DFT results

acac adsorbed on Rh(111), acac: acetylacetonate / RPBE//rev-vdW-DF2 (remark: the same calculation in rev-vdW-DF2 missed its lab check) / E_form (ref. CH₄(g), H₂O(g), H₂(g)) 6.76 eV
amorphous oxide of In and Ga in the atomic ratio 1:1, O atom (bonded to 2 In and 2 Ga; 3.09 Å from the defect) at an O vacancy (charge 0; the missing O was bonded to 1 In and 2 Ga; nearest metals Ga at 1.6 Å, In at 2.2 Å, Ga at 3.1 Å, Ga at 3.7 Å and In at 3.8 Å) / LAK on r2SCAN geometries (remark: such values missed their lab check; a learned potential made the glass) / ¹⁷O NMR quadrupolar coupling parameter C_Q 2.52 MHz
interstitial K in a-Si:H with 10 at.% H, EF halfway between the valence and conduction band edges / HSE06 on r2SCAN geometries (remark: not checked against measurements; a learned potential made the glass) / stable charge state q 1 e
HZO (No. 7), La-for-Zr substitution, polar orthorhombic phase, Hf and Zr in alternate (001) planes, charge 0, spin 1/2, about C1 symmetry, nucleus: Zr with 7 O at 2.02 to 2.28 Å, 2.12 Å from the atom with the most spin / r2SCAN on HSE06 geometries (remark: a lower, rearranged state exists) / quadrupolar coupling constant of ⁹¹Zr 36.8 MHz / net spin within the atom's Voronoi cell -0.012 electrons
α-quartz silica, complex formed by a Ge-for-Si substitution and an O interstitial, charge +1, spin 1/2, about C1 symmetry, nucleus: O with 2 Si at 1.59 to 1.63 Å, 3.17 Å from the atom with the most spin / PBEsol on HSE06 geometries / isotropic hyperfine interaction with the oxygen-17 nucleus -7.10 MHz / oxygen-17 anisotropic hyperfine constant b, defined by A∥ = a + 2b -6.55 MHz / oxygen-17 quadrupole coupling constant (QCC) -4.54 MHz / net spin within the atom's Voronoi cell 0.038 electrons
the second intermediate in the aqueous cleavage of the Si-F bond of Si(OH)3-F by water (helped by H3PO4), 3 further explicit waters, etchant at 1 mol/L, associative path; at this point: adduct / ωB97M-V/SMD//B3LYP-D4 / Wiberg bond order (WBO) of the silicon–fluorine bond to the leaving group 0.51 / intrinsic atomic orbital (IAO) charge on the Si center 1.92 e / net atomic charge of the leaving F from IAO population analysis -0.65 e
monoclinic ZrO2 (P21/c), F on O's site next to a vacancy of O, charge +1, on the O site with 4 Zr at 2.15 to 2.27 Å and the O site with 3 Zr at 2.05 to 2.16 Å / r²SCAN / Bader partial charge q on one zirconium atom lying 1.6 Å from the defect center 2.32 e / O QTAIM charge (single atom, 2.4 Å from the defect centre, lower-valued of 2 site types there) -1.37 e / Bader charge on a single O atom at 2.4 Å from the defect centre, the higher of 2 distinct values there -1.31 e / Bader partial charge q on one oxygen atom lying 2.5 Å from the defect center -1.31 e / Bader partial charge q on one zirconium atom lying 2.7 Å from the defect center 2.52 e / Bader partial charge q on one zirconium atom lying 2.9 Å from the defect center 2.68 e
amorphous InGaZnO₄ with a low mass density of 4.75 g cm⁻³, 9 non-hydroxyl O atoms (those within 4 Å of the defect) at interstitial H (charge +1; as a hydroxyl; nearest metals In at 2.6 Å, In at 2.6 Å, Ga at 2.8 Å, Zn at 3.4 Å and In at 3.5 Å) / r²SCAN (remark: not checked against measurements; a learned potential made the glass; without the cell's charged background, about 0.2 eV higher per unit of positive charge) / mean initial-state O 1s core-level shift (CLS) in binding energy vs. the same atoms without the defect 0.07 eV
XeF₂ adsorbed on Si(111)-(1×1)-H with monolayer H termination of the top Si atoms, coverage 0.87 per nm², reacted: split into Xe (unbound), F (on Si) and HF (with H from the surface, unbound), 2 Xe-F bonds opened / RPBE-D3//r2SCAN+rVV10 (remark: not checked against measurements; other products may be lower) / reactive chemisorption energy, gas-phase reference (negative = exothermic) -5.28 eV
a-In–Ga–Zn–O with cation ratio In:Ga:Zn = 1:3:2, O atom (neighbours Zn at 1.87 Å (which has 4 O), Zn at 1.97 Å (4 O), In at 2.03 Å (5 O); 3.18 Å from the defect) at an O vacancy (charge +2; the missing O was bonded to 2 In and 2 Zn; nearest metals In at 2.0 Å, In at 2.2 Å, Zn at 2.7 Å, Zn at 3.2 Å and Zn at 3.7 Å) / LAK ΔSCF on r2SCAN geometries (remark: not checked against measurements; a learned potential made the glass; without the cell's charged background, about 0.2 eV higher per unit of positive charge) / EB(O 1s) − ⟨EB(O 1s, defect-free film)⟩ -0.68 eV
CaF₂(111), reaction Ca* + F* + Sn(acac)2(g) → Ca(acac)* + SnF(acac)(g) at a top Ca atom (originally bonded to 7 F), cell area 1.52 nm² / HSE06-D3(BJ)//r2SCAN+rVV10 (remark: not checked against measurements) / energy change on ligand uptake 0.10 eV
adsorbed Mo(HI)NI₃ on β-phase Mo₂N(001) with a mixed Mo–N termination / optB88-vdW//rev-vdW-DF2 (remark: the same calculation in rev-vdW-DF2 missed its lab check; a bond is so stretched that an adsorbate may be little more than its pieces; close to its periodic image, so may depend on the cell's size; some starts fell apart, so it may be short-lived) / E_f (vs. Mo(s), HI(g), NH₃(g), H₂(g)) -5.98 eV